r²SCAN+rVV10 gives PbSnSSe (Amm2) (remark: doubtful: it includes the strain energy of another functional's geometry) an energy of formation of -0.56 eV per atom.
HSE06@PBE predicts that KLiTa2O6 (R3m) has a calculated band gap of 4.44 eV.
PET-MAD-S 1.6 (machine-learned potential) gives a freestanding sheet of SnGeO4 a mean in-plane Young's modulus of the sheet of 144.1 N/m.
GGA-PBE predicts that MgZn2S2Se (P3m1) (under 2 GPa) has a lattice constant a of 3.934 Å, a lattice constant c of 9.659 Å, a density of 3.825 g/cm³, a mean distance to the nearest neighbour of 2.366 Å, a shortest distance from Se to its first shell of neighbours of 2.437 Å and a longest distance from Se to its first shell of neighbours of 2.567 Å.